{"compound": "[Al(N(CH3)2)2(acac)](ad) → [Al(N(CH3)2)(acac)](ad) + N(CH3)2(ad) on RuAl(110) (Al/Ru termination)", "system": "acac: acetylacetonate", "method": "harmonic transition-state theory on RPBE//rev-vdW-DF2", "remark": "the reactant is unbound in this method, so this means little", "log10 of the forward rate constant in s⁻¹ (200 °C)": 4.4, "log10 of the forward rate constant in s⁻¹ (300 °C)": 6.0, "log10 of the forward rate constant in s⁻¹ (400 °C)": 7.1}
{"compound": "conversion of adsorbed Ir(acac)3 into adsorbed Ir(acac)2 plus adsorbed acac on Ir(211) covered beforehand with 5.5 NH per nm²", "system": "1.82 nm² cell, acac: acetylacetonate", "method": "harmonic transition-state theory on RPBE//rev-vdW-DF2", "remark": "the layer rearranges into a higher form than its reference, and a lower one may exist; the search may have missed a lower arrangement of the layer; DFT didn't follow the whole path; may be too fast, as any rise to the separated fragments isn't counted; the reactant is unbound in this method, so this means little", "log10 of the forward rate constant in s⁻¹ (200 °C)": -6.7, "log10 of the forward rate constant in s⁻¹ (300 °C)": -3.0, "log10 of the forward rate constant in s⁻¹ (400 °C)": -0.4}
{"compound": "SiHCl3* → SiHCl2* + Cl* on Si-terminated CoSi2(111) with 9.0 Cl nm⁻² preadsorbed", "system": "1.12 nm² surface supercell", "method": "harmonic transition-state theory on r2SCAN+rVV10//rev-vdW-DF2", "remark": "the same calculation in rev-vdW-DF2 missed its lab check on clean surfaces' barriers; the surface itself rearranges; the barrier may be too high, as the path starts above the reactants' lowest state; the saddle has no imaginary mode on a rigid slab; may include a further rebuilding of the surface; the saddle is mainly another motion than the bond's breaking", "log10 of the forward rate constant in s⁻¹ (200 °C)": -24.7, "log10 of the forward rate constant in s⁻¹ (300 °C)": -18.3, "log10 of the forward rate constant in s⁻¹ (400 °C)": -13.8}
{"compound": "reaction RuO(Cp)* → RuO* + (Cp)* on Ru(10-15)", "method": "harmonic transition-state theory on RPBE//rev-vdW-DF2", "remark": "an adsorbate's ring lies on the surface, and has nearly left its metal; the barrier may be too low, as DFT didn't follow the whole path", "log10 of the forward rate constant in s⁻¹ (200 °C)": 9.0, "log10 of the forward rate constant in s⁻¹ (300 °C)": 9.7, "log10 of the forward rate constant in s⁻¹ (400 °C)": 10.2}
{"compound": "reaction iPr-amd* → CH3CH(CH3)NC(CH3)NC(CH3)CH3* + H* on Al-terminated NiAl(100)", "system": "iPr-amd: N,N'-diisopropylacetamidinate", "method": "harmonic transition-state theory on rev-vdW-DF2", "remark": "this method missed its lab check on barriers", "log10 of the forward rate constant in s⁻¹ (200 °C)": 6.8, "log10 of the forward rate constant in s⁻¹ (300 °C)": 7.6, "log10 of the forward rate constant in s⁻¹ (400 °C)": 8.2, "log10 of the backward rate constant in s⁻¹ (300 °C, per site at unit coverages)": 5.3}
{"compound": "reaction Al(EtCp)I2* → Al(EtCp)I* + I* on Al-terminated Ni2Al3(10-11)", "method": "harmonic transition-state theory on RPBE//rev-vdW-DF2", "remark": "an adsorbate's ring lies on the surface, and has nearly left its metal", "log10 of the forward rate constant in s⁻¹ (200 °C)": 12.0, "log10 of the forward rate constant in s⁻¹ (300 °C)": 12.0, "log10 of the forward rate constant in s⁻¹ (400 °C)": 12.1}
{"compound": "the reaction Al(CH3CH(CH2)CH3)3Cl* → Al(CH3CH(CH2)CH3)2Cl* + CH3CH(CH2)CH3* on Al/Cu-terminated η2-CuAl(001) (axes b < c < a)", "method": "harmonic transition-state theory on r2SCAN+rVV10//rev-vdW-DF2", "remark": "the same calculation in rev-vdW-DF2 missed its lab check on barriers", "log10 of the forward rate constant in s⁻¹ (200 °C)": 4.2, "log10 of the forward rate constant in s⁻¹ (300 °C)": 5.8, "log10 of the forward rate constant in s⁻¹ (400 °C)": 6.9, "log10 of the backward rate constant in s⁻¹ (300 °C, per site at unit coverages)": -1.5}
{"compound": "reaction Mo(CH2CHCH2)Cp(CO)2* → Mo(CH2CHCH2)(CO)2* + (Cp)* on Mo(321) precovered with 10.8 H per nm²", "system": "1.67 nm² surface supercell", "method": "harmonic transition-state theory on r2SCAN+rVV10//rev-vdW-DF2", "remark": "the same calculation in rev-vdW-DF2 missed its lab check on clean surfaces' barriers; an adsorbate's ring lies on the surface, and has nearly left its metal; the barrier may be too high, as the path starts above the reactants' lowest state; may be too fast, as any rise to the separated fragments isn't counted", "log10 of the forward rate constant in s⁻¹ (200 °C)": 8.0, "log10 of the forward rate constant in s⁻¹ (300 °C)": 9.0, "log10 of the forward rate constant in s⁻¹ (400 °C)": 9.7}
{"compound": "the reaction (EtCp)* + O* → cyclo[C(CHCH3)CHCHCHCH]* + OH* on Rh(100)", "method": "harmonic transition-state theory on RPBE//rev-vdW-DF2", "remark": "a lower path, on which other bonds change too, may exist", "log10 of the forward rate constant in s⁻¹ (200 °C, per site at unit coverages)": 4.0, "log10 of the forward rate constant in s⁻¹ (300 °C, per site at unit coverages)": 5.4, "log10 of the forward rate constant in s⁻¹ (400 °C, per site at unit coverages)": 6.3, "log10 of the backward rate constant in s⁻¹ (300 °C, per site at unit coverages)": 3.4}
{"compound": "splitting of surface-bound SiH2Cl2 into surface-bound SiHCl2 and one hydrogen adatom on the Si termination of C54-TiSi2(111) precovered with C6H6 at an areal density of 1.7 nm⁻²", "system": "1.82 nm² surface supercell", "method": "harmonic transition-state theory on RPBE//rev-vdW-DF2", "remark": "it may split as it lands; the reactant is unbound in this method, so this means little", "log10 of the forward rate constant in s⁻¹ (200 °C)": 12.8, "log10 of the forward rate constant in s⁻¹ (300 °C)": 12.9, "log10 of the forward rate constant in s⁻¹ (400 °C)": 12.9}
{"compound": "ZrCl4* + SiI3* → ZrCl3* + SiClI3* over Si-terminated ZrSi2(021), with the axes ordered c < a < b", "method": "harmonic transition-state theory on rev-vdW-DF2", "remark": "this method missed its lab check on barriers; close to its periodic image, so may depend on the cell's size; only an estimate, as no saddle converged; further bonds break past the saddle", "log10 of the forward rate constant in s⁻¹ (200 °C, per site at unit coverages)": 0.6, "log10 of the forward rate constant in s⁻¹ (300 °C, per site at unit coverages)": 2.8, "log10 of the forward rate constant in s⁻¹ (400 °C, per site at unit coverages)": 4.4, "log10 of the backward rate constant in s⁻¹ (300 °C, per site at unit coverages)": 9.6}
{"compound": "decomposition of chemisorbed or physisorbed CH3CHCH2 to surface-bound CH3CHCH and H on Si/Ti-terminated Ti5Si3(0001)", "method": "harmonic transition-state theory on RPBE//rev-vdW-DF2", "remark": "the program warned about an electronic state", "log10 of the forward rate constant in s⁻¹ (200 °C)": 5.2, "log10 of the forward rate constant in s⁻¹ (300 °C)": 6.6, "log10 of the forward rate constant in s⁻¹ (400 °C)": 7.5, "log10 of the backward rate constant in s⁻¹ (300 °C, per site at unit coverages)": -2.2, "log10 of the reaction probability per collision from the gas (300 °C)": -3.6}
{"compound": "reaction AlBr* → Al* + Br* on Al-terminated D023-ZrAl3(110)", "method": "harmonic transition-state theory on r2SCAN+rVV10//rev-vdW-DF2", "remark": "the same calculation in rev-vdW-DF2 missed its lab check on barriers", "log10 of the forward rate constant in s⁻¹ (200 °C)": 8.6, "log10 of the forward rate constant in s⁻¹ (300 °C)": 9.2, "log10 of the forward rate constant in s⁻¹ (400 °C)": 9.7, "log10 of the backward rate constant in s⁻¹ (300 °C, per site at unit coverages)": 6.3, "log10 of the reaction probability per collision from the gas (300 °C)": 0.0}
{"compound": "surface reaction HF(a) → F(a) + H(a) on Si-terminated HfSi(210), indexed with b < c < a", "method": "harmonic transition-state theory on optB88-vdW//rev-vdW-DF2", "remark": "the same calculation in rev-vdW-DF2 missed its lab check on barriers", "log10 of the forward rate constant in s⁻¹ (200 °C)": 13.0, "log10 of the forward rate constant in s⁻¹ (300 °C)": 13.1, "log10 of the forward rate constant in s⁻¹ (400 °C)": 13.1, "log10 of the backward rate constant in s⁻¹ (300 °C, per site at unit coverages)": 0.2, "log10 of the reaction probability per collision from the gas (300 °C)": 0.0}
{"compound": "reaction Hf(NH2)Cp2Cl* → HfCp2Cl* + NH2* on Hf/N-terminated HfN(100)", "method": "harmonic transition-state theory on r2SCAN+rVV10//rev-vdW-DF2", "remark": "the same calculation in rev-vdW-DF2 missed its lab check on barriers", "log10 of the forward rate constant in s⁻¹ (200 °C)": 4.9, "log10 of the forward rate constant in s⁻¹ (300 °C)": 6.2, "log10 of the forward rate constant in s⁻¹ (400 °C)": 7.2, "log10 of the backward rate constant in s⁻¹ (300 °C, per site at unit coverages)": 9.2}
{"compound": "SiH2I2* → SiHI2* + H* on the Ni-terminated (100) surface of δ-Ni2Si (b < a < c setting) with 2.9 CH2CHCH2/nm² preadsorbed", "system": "1.05 nm² surface supercell", "method": "harmonic transition-state theory on rev-vdW-DF2", "remark": "this method missed its lab check on clean surfaces' barriers; the layer rearranges into a higher form than its reference, and a lower one may exist; it may split as it lands", "log10 of the forward rate constant in s⁻¹ (200 °C)": 12.6, "log10 of the forward rate constant in s⁻¹ (300 °C)": 12.7, "log10 of the forward rate constant in s⁻¹ (400 °C)": 12.8}